First-principles data

Calculations on HCO(a) → CH(a) + O(a) on NiAl(110)-Al/Ni with harmonic transition-state theory on r2SCAN+rVV10//rev-vdW-DF2 (remark: the same calculation in rev-vdW-DF2 missed its lab check on barriers) yield a log10 k_fwd (s⁻¹) at 200 °C of 6.9, a log10 k_fwd (s⁻¹) at 300 °C of 7.9, a log10 k_fwd (s⁻¹) at 400 °C of 8.6 and a log10 of the reverse reaction rate per site in s⁻¹ at unit coverages and 300 °C of -1.8.
With harmonic transition-state theory on RPBE//rev-vdW-DF2, we obtain for the reaction W((CH3)3CN)2(N(CH3)2)2* → W((CH3)3CN)2(CH3NCH2)(N(CH3)2)* + H* on Si-terminated tetragonal WSi2(112) a log10 k_fwd (s⁻¹) at 200 °C of -5.4, a log10 k_fwd (s⁻¹) at 300 °C of -2.1, a log10 k_fwd (s⁻¹) at 400 °C of 0.2, a log10 of the reverse reaction rate per site in s⁻¹ at unit coverages and 300 °C of -2.8 and a base-10 logarithm of the reactive sticking coefficient at 300 °C of -25.9.
Calculations on Ta((CH₃)₃CN)* → Ta* + (CH₃)₃CN* on the Si-terminated TaSi₂(10-12) surface with harmonic transition-state theory on r2SCAN+rVV10//rev-vdW-DF2 (remark: the same calculation in rev-vdW-DF2 missed its lab check on barriers) yield a log10 k_fwd (s⁻¹) at 200 °C of -0.4, a log10 k_fwd (s⁻¹) at 300 °C of 1.9, a log10 k_fwd (s⁻¹) at 400 °C of 3.6 and a log10 of the reverse reaction rate per site in s⁻¹ at unit coverages and 300 °C of 9.6.
Calculations on the splitting of surface-bound N₂H₄ into surface-bound NH₂NH and H on the ruthenium (0001) surface already carrying 1.9 cyclopentadienyl ligands per square nanometer (slab cell with a surface area of 1.59 nm²) with harmonic transition-state theory on r2SCAN+rVV10//rev-vdW-DF2 (remark: the same calculation in rev-vdW-DF2 missed its lab check on clean surfaces' barriers) yield a log10 k_fwd (s⁻¹) at 200 °C of 6.3, a log10 k_fwd (s⁻¹) at 300 °C of 7.6, a log10 k_fwd (s⁻¹) at 400 °C of 8.5 and a log10 of the reverse reaction rate per site in s⁻¹ at unit coverages and 300 °C of -1.0.
With harmonic transition-state theory on RPBE//rev-vdW-DF2, we obtain for CH₃CHCH₂* dissociation to CH₂CHCH₂* + H* at the (0001) surface of cobalt a log10 k_fwd (s⁻¹) at 200 °C of 6.5, a log10 k_fwd (s⁻¹) at 300 °C of 7.6, a log10 k_fwd (s⁻¹) at 400 °C of 8.4, a log10 of the reverse reaction rate per site in s⁻¹ at unit coverages and 300 °C of 6.7 and a base-10 logarithm of the reactive sticking coefficient at 300 °C of -9.4.
With harmonic transition-state theory on rev-vdW-DF2, we obtain for MoCl₄* + H* → MoCl₃* + HCl* over Mo(110) at an H precoverage of 5.3 per nm² (slab cell with a surface area of 1.12 nm²) (remark: this method missed its lab check on clean surfaces' barriers; it may split as it lands; no saddle, and the path may rise further; may be too fast, as any rise to the separated fragments isn't counted) a log10 of the forward rate constant in s⁻¹ at 200 °C, per site at unit coverages of -11.7, a log10 of the forward rate constant in s⁻¹ at 300 °C, per site at unit coverages of -7.0 and a log10 of the forward rate constant in s⁻¹ at 400 °C, per site at unit coverages of -3.8.
Calculations on the reaction Ir(acac)(CO)2* → Ir(CO)2* + acac* on Ir(111) precovered with 7.4 Si per nm² (1.61 nm² cell, acac: acetylacetonate) with harmonic transition-state theory on RPBE//rev-vdW-DF2 (remark: may be too fast, as any rise to the separated fragments isn't counted) yield a log10 k_fwd (s⁻¹) at 200 °C of 12.8, a log10 k_fwd (s⁻¹) at 300 °C of 13.1, a log10 k_fwd (s⁻¹) at 400 °C of 13.1 and a base-10 logarithm of the reactive sticking coefficient at 300 °C of -2.0.
Calculations on the reaction Ti(CH3CH(CH3)O)2N* + H* → Ti(CH3CH(CH3)O)N* + CH3CH(CH3)OH* on N/Ti-terminated TiN(100) with harmonic transition-state theory on r2SCAN+rVV10//rev-vdW-DF2 (remark: the same calculation in rev-vdW-DF2 missed its lab check on barriers; the saddle is only one stage's, and another may be higher; DFT didn't follow the whole path) yield a log10 of the forward rate constant in s⁻¹ at 200 °C, per site at unit coverages of -10.6, a log10 of the forward rate constant in s⁻¹ at 300 °C, per site at unit coverages of -6.5 and a log10 of the forward rate constant in s⁻¹ at 400 °C, per site at unit coverages of -3.6.
With harmonic transition-state theory on r2SCAN+rVV10//rev-vdW-DF2, we obtain for the reaction Rh(acac)* → Rh(CH3C(O)CHC(CH2)O)* + H* on Rh(211) (acac: acetylacetonate) (remark: the same calculation in rev-vdW-DF2 missed its lab check on barriers; the slab's lower magnetic state isn't used) a log10 k_fwd (s⁻¹) at 200 °C of 9.6, a log10 k_fwd (s⁻¹) at 300 °C of 10.1, a log10 k_fwd (s⁻¹) at 400 °C of 10.5 and a log10 of the reverse reaction rate per site in s⁻¹ at unit coverages and 300 °C of 3.9.
Calculations on the reaction Hf(NH3)CpCl2* → Hf(NH3)CpCl* + Cl* on Hf/N-terminated HfN(100) with harmonic transition-state theory on rev-vdW-DF2 (remark: this method missed its lab check on barriers; the program warned about an electronic state) yield a log10 k_fwd (s⁻¹) at 200 °C of 9.0, a log10 k_fwd (s⁻¹) at 300 °C of 9.7, a log10 k_fwd (s⁻¹) at 400 °C of 10.2 and a log10 of the reverse reaction rate per site in s⁻¹ at unit coverages and 300 °C of 8.9.
With harmonic transition-state theory on optB88-vdW//rev-vdW-DF2, we obtain for N(CH₃)₂ ligand loss from Al(N(CH₃)₂)Cl* to give AlCl* and N(CH₃)₂* on the Al-terminated (100) surface of RuAl (remark: the same calculation in rev-vdW-DF2 missed its lab check on barriers) a log10 k_fwd (s⁻¹) at 200 °C of 2.3, a log10 k_fwd (s⁻¹) at 300 °C of 4.2, a log10 k_fwd (s⁻¹) at 400 °C of 5.5 and a log10 of the reverse reaction rate per site in s⁻¹ at unit coverages and 300 °C of 9.8.
With harmonic transition-state theory on r2SCAN+rVV10//rev-vdW-DF2, we obtain for the reaction Al(CH3CH(CH2)CH3)F2* → Al(CH3CH(CH2)CH3)F* + F* on Al/Ir-terminated IrAl(110) (remark: the same calculation in rev-vdW-DF2 missed its lab check on barriers) a log10 k_fwd (s⁻¹) at 200 °C of 4.1, a log10 k_fwd (s⁻¹) at 300 °C of 5.7, a log10 k_fwd (s⁻¹) at 400 °C of 6.8, a log10 of the reverse reaction rate per site in s⁻¹ at unit coverages and 300 °C of 11.8 and a base-10 logarithm of the reactive sticking coefficient at 300 °C of 0.0.
With harmonic transition-state theory on rev-vdW-DF2, we obtain for the surface reaction CH₃CCH₃_ads → CH₃CCH₂_ads + H_ads on C54-type TiSi₂(131) terminated by both Si and Ti atoms (axis convention a < b < c) (remark: this method missed its lab check on barriers) a log10 k_fwd (s⁻¹) at 200 °C of 8.4, a log10 k_fwd (s⁻¹) at 300 °C of 9.2, a log10 k_fwd (s⁻¹) at 400 °C of 9.8 and a log10 of the reverse reaction rate per site in s⁻¹ at unit coverages and 300 °C of 8.6.
Calculations on the CH₂OH* fragmentation step giving CH₂* + OH* on a θ-CuAl₂(001) slab terminated by Al with harmonic transition-state theory on rev-vdW-DF2 (remark: this method missed its lab check on barriers) yield a log10 k_fwd (s⁻¹) at 200 °C of 8.4, a log10 k_fwd (s⁻¹) at 300 °C of 9.4, a log10 k_fwd (s⁻¹) at 400 °C of 10.0 and a log10 of the reverse reaction rate per site in s⁻¹ at unit coverages and 300 °C of -8.8.
With harmonic transition-state theory on rev-vdW-DF2, we obtain for the reaction Ni(CH2CHCH2)(CH2CCH2)* → Ni(CH2CHCH2)* + CH2CCH2* on Si-terminated NiSi2(111) (remark: this method missed its lab check on barriers) a log10 k_fwd (s⁻¹) at 200 °C of 6.4, a log10 k_fwd (s⁻¹) at 300 °C of 7.6, a log10 k_fwd (s⁻¹) at 400 °C of 8.4 and a log10 of the reverse reaction rate per site in s⁻¹ at unit coverages and 300 °C of 2.3.
With harmonic transition-state theory on rev-vdW-DF2, we obtain for the reaction Ti(CH3)(Cp)* → Ti(Cp)* + CH3* on Si-terminated TiSi(210) (axes b < c < a) (remark: this method missed its lab check on barriers) a log10 k_fwd (s⁻¹) at 200 °C of 0.7, a log10 k_fwd (s⁻¹) at 300 °C of 3.0, a log10 k_fwd (s⁻¹) at 400 °C of 4.6 and a log10 of the reverse reaction rate per site in s⁻¹ at unit coverages and 300 °C of 8.8.
Calculations on CCCC* dissociation to 2 C2* on the Al termination of Al₃Ti(110) with harmonic transition-state theory on rev-vdW-DF2 (remark: this method missed its lab check on barriers) yield a log10 k_fwd (s⁻¹) at 200 °C of 4.6, a log10 k_fwd (s⁻¹) at 300 °C of 6.2, a log10 k_fwd (s⁻¹) at 400 °C of 7.3 and a log10 of the reverse reaction rate per site in s⁻¹ at unit coverages and 300 °C of 7.2.
Calculations on the reaction HCl* → Cl* + H* on Ru/Si-terminated CsCl-type RuSi(110) with harmonic transition-state theory on RPBE//rev-vdW-DF2 (remark: the reactant is unbound in this method, so this means little) yield a log10 k_fwd (s⁻¹) at 200 °C of 11.5, a log10 k_fwd (s⁻¹) at 300 °C of 11.6 and a log10 k_fwd (s⁻¹) at 400 °C of 11.7.
With harmonic transition-state theory on r2SCAN+rVV10//rev-vdW-DF2, we obtain for the reaction cyclo[C(CH2CH3)(SiCl2)CHCHCHCH]* → (EtCp)* + SiCl2* on Si-terminated IrSi(011) (axes b < a < c) (remark: the same calculation in rev-vdW-DF2 missed its lab check on barriers) a log10 k_fwd (s⁻¹) at 200 °C of 1.7, a log10 k_fwd (s⁻¹) at 300 °C of 3.8, a log10 k_fwd (s⁻¹) at 400 °C of 5.2 and a log10 of the reverse reaction rate per site in s⁻¹ at unit coverages and 300 °C of 3.5.
With harmonic transition-state theory on RPBE//rev-vdW-DF2, we obtain for bond cleavage in Ta(CH₃O)₂(NH)* yielding Ta(CH₃O)₂N* + H* on ε-TaN(10-11) terminated by N atoms a log10 k_fwd (s⁻¹) at 200 °C of 3.5, a log10 k_fwd (s⁻¹) at 300 °C of 5.1, a log10 k_fwd (s⁻¹) at 400 °C of 6.3 and a log10 of the reverse reaction rate per site in s⁻¹ at unit coverages and 300 °C of -1.1.
With harmonic transition-state theory on rev-vdW-DF2, we obtain for Br₂* → 2 Br* on Si-terminated tetragonal MoSi₂(112) (remark: this method missed its lab check on barriers; the path may rise further; only an estimate, as no saddle converged) a log10 k_fwd (s⁻¹) at 200 °C of 12.0, a log10 k_fwd (s⁻¹) at 300 °C of 12.1, a log10 k_fwd (s⁻¹) at 400 °C of 12.1, a log10 of the reverse reaction rate per site in s⁻¹ at unit coverages and 300 °C of -10.5 and a base-10 logarithm of the reactive sticking coefficient at 300 °C of 0.0.
With harmonic transition-state theory on RPBE//rev-vdW-DF2, we obtain for CH₃CH* dissociation to CH₂CH* + H* at the (111) surface of nickel a log10 k_fwd (s⁻¹) at 200 °C of 6.0, a log10 k_fwd (s⁻¹) at 300 °C of 7.2, a log10 k_fwd (s⁻¹) at 400 °C of 8.0 and a log10 of the reverse reaction rate per site in s⁻¹ at unit coverages and 300 °C of 8.1.
Calculations on CH₃NH* decomposition to CH₃* + NH* on an Si-terminated PtSi(011) slab with axes labelled so that b < a < c with harmonic transition-state theory on RPBE//rev-vdW-DF2 yield a log10 k_fwd (s⁻¹) at 200 °C of -17.0, a log10 k_fwd (s⁻¹) at 300 °C of -11.8 and a log10 k_fwd (s⁻¹) at 400 °C of -8.1.
With harmonic transition-state theory on r2SCAN+rVV10//rev-vdW-DF2, we obtain for the I-elimination step SiIN(C(CH₃)(NCH₃))(CH₃)(ad) → SiN(C(CH₃)(NCH₃))(CH₃)(ad) + I(ad) on the Co/Si termination of CoSi(100) (remark: the same calculation in rev-vdW-DF2 missed its lab check on barriers; an adsorbate has partly split; close to its periodic image, so may depend on the cell's size; the slab's lower magnetic state isn't used) a log10 k_fwd (s⁻¹) at 200 °C of 10.5, a log10 k_fwd (s⁻¹) at 300 °C of 10.9 and a log10 k_fwd (s⁻¹) at 400 °C of 11.2.
With harmonic transition-state theory on r2SCAN+rVV10//rev-vdW-DF2, we obtain for the reaction CH2C(C)OH* → CHC(C)OH* + H* on Cu(111) (remark: the same calculation in rev-vdW-DF2 missed its lab check on barriers) a log10 k_fwd (s⁻¹) at 200 °C of 1.2, a log10 k_fwd (s⁻¹) at 300 °C of 3.2, a log10 k_fwd (s⁻¹) at 400 °C of 4.5 and a log10 of the reverse reaction rate per site in s⁻¹ at unit coverages and 300 °C of 6.5.
With harmonic transition-state theory on rev-vdW-DF2, we obtain for the reaction Al(C2H5)3* + RhCl3* → Al(C2H5)3Cl* + RhCl2* on Al/Rh-terminated RhAl(110) (remark: this method missed its lab check on barriers; only an estimate, as no saddle converged) a log10 of the forward rate constant in s⁻¹ at 200 °C, per site at unit coverages of 4.6, a log10 of the forward rate constant in s⁻¹ at 300 °C, per site at unit coverages of 5.7, a log10 of the forward rate constant in s⁻¹ at 400 °C, per site at unit coverages of 6.5 and a log10 of the reverse reaction rate per site in s⁻¹ at unit coverages and 300 °C of 2.8.
With harmonic transition-state theory on RPBE//rev-vdW-DF2, we obtain for CH₂NCH(a) → CH₂NC(a) + H(a) on NiSi(111)-Ni/Si a log10 k_fwd (s⁻¹) at 200 °C of 2.3, a log10 k_fwd (s⁻¹) at 300 °C of 4.3, a log10 k_fwd (s⁻¹) at 400 °C of 5.7 and a log10 of the reverse reaction rate per site in s⁻¹ at unit coverages and 300 °C of 4.5.
With harmonic transition-state theory on optB88-vdW//rev-vdW-DF2, we obtain for splitting of chemisorbed CH₃CH₂CH₂ into adsorbed CH₃CHCH₂ and a hydrogen adatom on Al-terminated Al₃Ta(110) (remark: the same calculation in rev-vdW-DF2 missed its lab check on barriers) a log10 k_fwd (s⁻¹) at 200 °C of 2.9, a log10 k_fwd (s⁻¹) at 300 °C of 4.7, a log10 k_fwd (s⁻¹) at 400 °C of 6.0 and a log10 of the reverse reaction rate per site in s⁻¹ at unit coverages and 300 °C of 10.7.